Computed values

compound & symmetry & method & formation energy [eV/atom] \\
\hline
RbAgSnBi2 & Pnma & DFT-r2SCAN & -0.13 \\
Ta7Si & C2/m & DFT-r2SCAN & -0.23 \\
Co7Ni & Fm-3m & DFT-r2SCAN & 0.01 \\
Ca4SnO5 & P2_1/m & DFT-r2SCAN & -2.82 \\
AuVSe3 & P2_1/m & r2SCAN+rVV10 & -0.52 \\
CuGa2VN4 & Pc & DFT-r2SCAN & -0.57 \\
ZrSi6 & Cmcm & DFT-r2SCAN & -0.13 \\
Sr2SnI3 & P-3m1 & r2SCAN+rVV10 & -1.59 \\
Na2Cu3O4 & C2/m & r2SCAN+U & -1.08 \\
PbNi4O8 & P-1 & DFT-HSE06 & -0.91 \\
BiOF & I-4 & DFT-r2SCAN & -1.82 \\
CdAu2SiTe4 & I-42m & r2SCAN+rVV10 & -0.10 \\